Computed values

Formula  Symmetry  Method  Result
Rb₂ZnCrS₄  No. 70  r2SCAN+rVV10 shifted to the HSE06 gap  theoretical onset above band gap 0.02 eV; onset of direct absorption at 10 per μm 2.46 eV; direct absorption at 589 nm 0.00 per μm; efficiency of an ideal solar cell 0.5 μm thick by direct absorption 14.7 %
Mg3CrN3  Cmcm  r2SCAN shifted to the HSE06 gap  theoretical onset above band gap 0.01 eV; onset of direct absorption at 10 per μm 1.93 eV; efficiency of an ideal solar cell 0.5 μm thick by direct absorption 30.0 %
Li₅Pt₂H₉  No. 140  r2SCAN shifted to the HSE06 gap  theoretical onset above band gap 2.51 eV; onset of direct absorption at 10 per μm 3.55 eV; direct absorption at 589 nm 0.036 per μm; efficiency of an ideal solar cell 0.5 μm thick by direct absorption 0.7 %
EuUO3  Pnma  r2SCAN+U shifted to the HSE06 gap  theoretical onset above band gap 0.03 eV; onset of direct absorption at 10 per μm 2.31 eV; direct absorption at 589 nm 0.42 per μm; efficiency of an ideal solar cell 0.5 μm thick by direct absorption 20.0 %